Crystal	System	Method	Remark	Result
SiO₂ in a low-density amorphous state	one CO2 molecule, permeation bottleneck of one glass cell, within a ring comprising 9 silicon and 9 oxygen atoms, nearest atom of the undisturbed matrix 2.81 Å from the centre, shortest contact 2.72 Å, O to O	transition-state theory on r²SCAN+rVV10	not checked against measurements; the glass is a bond-switching model; may hold only below about 10^4 Pa; uncertain by an order of magnitude or more; a real film may be far more permeable	cell-specific log10 permeability (mol/(m s Pa), dilute gas, T = 25 °C) -11.0
loss of one O atom from adsorbed CO₂ to the surface, forming CO* and O*, on Si-terminated Mo₃Si(110)	-	harmonic transition-state theory on r²SCAN+rVV10//rev-vdW-DF2	the same calculation in rev-vdW-DF2 missed its lab check on barriers	log10 kf(200 °C) in s⁻¹ 9.6; log10 kf(300 °C) in s⁻¹ 10.3; log10 kf(400 °C) in s⁻¹ 10.9; log10 of the reverse rate coefficient in s⁻¹ per surface site at 300 °C, for unit coverages of the reacting species -0.5; base-10 logarithm of the reactive sticking coefficient at 300 °C -2.3